Formula & Space group & System & Functional & Remark & Result \\
\hline
alpha-Al2O3 & R-3c & Ca on Al's site next to N on O's site, charge -1, spin 1/2, about C1 symmetry & HSE06 & - & net spin on all the Al atoms 0.00 electrons; net spin on all the Ca atoms 0.03 electrons; net spin on all the N atoms 0.85 electrons; net spin on all the O atoms 0.12 electrons \\
a-In-Ga-O (cation ratio In:Ga = 3:1) & - & Ga atom (bonded to 5 O; to 4 O without the defect; 3.21 Å from the defect) at an O vacancy (charge +2; the missing O was bonded to 2 In and 1 Ga; nearest metals In at 2.3 Å, Ga at 2.3 Å, In at 2.4 Å, Ga at 3.2 Å and In at 3.4 Å) & LAK on r²SCAN geometries & such values missed their lab check; a learned potential made the glass; includes a lasting rearrangement of the glass & quadrupole coupling C_Q of ⁷¹Ga -9.1 MHz \\
a-In–Ga–Zn–O with cation ratio In:Ga:Zn = 2:1:3 & - & O atom (bonded to 2 In and 2 Zn; to 3 In and 1 Zn without the defect; 2.03 Å from the defect) at an O vacancy (charge +2; the missing O was bonded to 1 In and 3 Zn; nearest metals Zn at 1.9 Å, Zn at 2.1 Å, In at 2.5 Å, Zn at 2.6 Å and Zn at 3.1 Å) & LAK on r²SCAN geometries & such values missed their lab check; a learned potential made the glass; the sign means little, as η is near 1 & quadrupole coupling C_Q of ¹⁷O -1.97 MHz \\
rutile germanium dioxide & P4_2/mnm, no. 136 & Sb-on-Ge substitution adjacent to an As-on-Ge substitution (SbGe–AsGe), ground-state structure at each charge state q & DD-r²SCAN & not checked against measurements & relaxation volume (charge 0) 16.9 Å³; slope of the formation energy with tensile biaxial strain in the (001) plane (charge 0) -313 meV/%; slope of the formation energy with tensile strain under uniaxial stress along [100] (charge 0) -82 meV/% \\
SiC (silicon carbide) & F-43m, no. 216 & substitutional S on the C site at the Si core of the Lomer edge dislocation, Burgers vector 1/2⟨110⟩, line along ⟨110⟩, glide plane (001), core structure: 5/7 ring, one defect per 12.3 Å of line & r²SCAN & this method missed its lab check in Si; may be much too strong, as the cell's other dislocations add to the shear; the crystal between the cell's cores is strongly sheared & binding energy to the dislocation (positive if they attract, charge +2) 2.86 eV \\
AlH(CH3)2I* → AlH(CH3)I* + CH3* on the Al/Cu-terminated η2-CuAl(001) surface, indexed with b < c < a & - & - & harmonic transition-state theory on optB88-vdW//rev-vdW-DF2 & the same calculation in rev-vdW-DF2 missed its lab check on barriers; the saddle is mainly another motion than the bond's breaking & log10 of the forward rate constant in s⁻¹ (200 °C) 3.1; log10 of the forward rate constant in s⁻¹ (300 °C) 4.6; log10 of the forward rate constant in s⁻¹ (400 °C) 5.6; log10 of the backward rate constant in s⁻¹ (300 °C, per site at unit coverages) 1.2 \\
bare GaAs(110) surface & - & surface As atom (bonded to 3 Ga, and to Ga of the adsorbate; 0.2 Å below the adsorbate-free surface's top heavy atom) beside intact adsorbed GaEt3, adsorption density 0.74 nm⁻² & r²SCAN+rVV10 & at best metastable, as a reacted form is lower & shortest bond length As-Ga 2.42 Å; longest bond length As-Ga 2.47 Å; bond length As-Ga (to the adsorbate) 2.60 Å \\
a-In-Zn-O (cation ratio In:Zn = 1:3) & - & Zn atom (bonded to 4 O; 2.41 Å from the defect) at an O vacancy (charge +2; the missing O was bonded to 2 In and 2 Zn; nearest metals Zn at 2.3 Å, Zn at 2.4 Å, In at 2.5 Å, In at 2.6 Å and Zn at 2.9 Å) & r²SCAN & such values missed their lab check; a learned potential made the glass & quadrupole coupling C_Q of ⁶⁷Zn 36.6 MHz; field-gradient asymmetry η 0.65 \\
O-deficient site (V_O) with added F close to the a-Al2O3/a-SiO2 interface & - & depth in a-SiO2 = 0.5 Å, relative to interface 1 & HISS & one site in one model; a metastable level in HSE06; includes a wider rearrangement of the stack; the same calculation in HSE06 missed its lab check & transition level above valence band of amorphous Al2O3 (+1/0) 5.72 eV; transition level above valence band of amorphous Al2O3 (0/-1) 4.35 eV \\
MFM capacitor at 0 V (ferroelectric: tetragonal P4mm PbZr0.5Ti0.5O3 (001), both electrodes: Ni (001)) & - & 16 cation planes thick, ending in (Zr,Ti)O2 below and PbO above, ordered alloy, fcc Ni strained to fit the film, single domain, polarized away from the top interface & LDA on r²SCAN+rVV10 geometries & not checked against measurements; an interface reacted; carriers spilled into the film in r2SCAN+rVV10, so barriers and fields reflect a pinned band edge, not the interface & out-of-plane electric field in the film (negative if it opposes the polarization) -3.7 MV/cm \\
Al(acac) adsorbed on Al-terminated NiAl(100) & - & acac: acetylacetonate & r²SCAN+rVV10//rev-vdW-DF2 & the same calculation in rev-vdW-DF2 missed its lab check & formation energy (against Al(s), CH4(g), H2O(g) and H2(g)) 2.41 eV \\
reaction Pt(CH2CHCH2)2(g) → Pt(s) + 2 CH2CCH2(g) + H2(g) & - & - & ωB97M(2) with measured sublimation enthalpies & the same calculation in ωB97M-V missed its lab check & reaction enthalpy at 298 K 1.82 eV \\
hydroxylated α-cristobalite SiO2(101) (single silanols, 4.9 OH/nm²) & - & reaction Ga-O-H* + Zr(NMe2)4 → Ga-O-Zr(NMe2)3* + HNMe2 (next cycle's ligand exchange; following O-H* + GaMe3 → O-GaMe2* + CH4 and then O-GaMe2* + H2O → O-GaMe(OH)* + CH4 and then O-GaMe(OH)* + H2O → O-Ga(OH)2* + CH4; the grafted Ga is bonded to one O and one OH of the surface), A_cell = 1.63 nm² & transition-state theory on HSE06-D3(BJ)//r²SCAN+rVV10 with a ωB97M-V cluster correction & r2SCAN+rVV10 missed its lab check on barriers; a lower path may exist; other bonds change too; the products lie above the transition state; the starting surface has a lower form & log10 of the rate constant of crossing the barrier in s⁻¹ (from the adsorbed state, 100 °C) 4.2; log10 of the rate constant of crossing the barrier in s⁻¹ (from the adsorbed state, 200 °C) 6.1; log10 of the rate constant of crossing the barrier in s⁻¹ (from the adsorbed state, 300 °C) 7.4; log10 of the rate constant of crossing the barrier in s⁻¹ (from the adsorbed state, 400 °C) 8.2 \\
zincblende gallium phosphide & - & P vacancy adjacent to a Mg-on-Ga substitution (VP–MgGa), charge +1, spin 1/2, about C3v symmetry, nucleus: Ga with 4 P at 2.36 to 2.39 Å, 3.66 Å from the atom with the most spin, mean of 6 alike & DD-PBE0 on HSE06 geometries & this charge is never the stable one; the isotropic part lacks core polarization & isotropic ⁶⁹Ga hyperfine coupling a 26.2 MHz; axial ⁶⁹Ga hyperfine coupling b (A∥ = a + 2b) 1.85 MHz \\
product complex of the gas-phase ligand exchange GeH4 + Al(N(CH3)2)3 → GeH3N(CH3)2 + AlH(N(CH3)2)2 & - & singlet state & ωB97X-D3(BJ) & - & entropy at 298 K and 1 bar relative to the separated reactants -154.6 J/(mol K); Ge-N distance (additional bond between the two reactants) 2.80 Å; Ge-N Mayer bond order (additional bond between the two reactants) 0.13; total Hirshfeld charge on the first reactant's atoms -0.01 e \\
diffusion of the pair of substitutional P and a vacancy on Si sites along the Σ5 (310)[001] symmetric tilt grain boundary in fluorite CoSi2 & - & - & RPBE & not checked against measurements; a lower path may exist & migration barrier (along [1-30]) 2.77 eV \\